Computed values

crystal; space group; system; functional; remark; surface energy [J/m²]
triclinic C12H7O3F; P-1, no. 2; (111) slab; r2SCAN+rVV10; -; 0.16
CuAsS; Pbcn; (010) surface; DFT-r2SCAN; -; 0.44
tetragonal Sr3Al2O6 (tristrontium aluminate); I4/mmm, no. 139; (001) slab; r2SCAN+rVV10; -; 0.86
orthorhombic EuMnO3 (europium manganite); Pnma, no. 62; (001) slab; DFT-r2SCAN; -; 1.24
tetragonal SrAg2Ge2; I4/mmm, no. 139; (101) slab; DFT-r2SCAN; -; 0.90
PdZrF6; Fm-3m; (10-10) surface; DFT-r2SCAN; -; 0.60
trigonal Sr3ZnTa2O9 (strontium zinc tantalate); P-3m1, no. 164; (01-12) slab; DFT-r2SCAN; -; 1.11
orthorhombic Na4Mn2O5; Fddd, no. 70; (103) slab; DFT-r2SCAN; -; 0.72
monoclinic Na6Ca3U2O12; C2, no. 5; (021) slab; DFT-r2SCAN; may be polar; 0.86
monoclinic Tb3Rh7Si4; C2/m, no. 12; (20-1) slab; DFT-r2SCAN; -; 1.70
hexagonal ThMnCo4; P-6m2, no. 187; (11-20) slab; DFT-r2SCAN; -; 1.95
monoclinic Cu2HgSiSeS3; Cm, no. 8; (001) slab; DFT-r2SCAN; -; 0.34
Sr2MgTeO6; C2/m; (10-1) surface; DFT-r2SCAN; -; 1.42
cubic HfZn; Pm-3m, no. 221; (110) slab; DFT-r2SCAN; -; 1.95
cubic Cu6CrO8; Fm-3m, no. 225; (331) slab; DFT-r2SCAN; may be polar; 0.97
LiWRu2; Fm-3m; (210) surface; DFT-r2SCAN; -; 2.79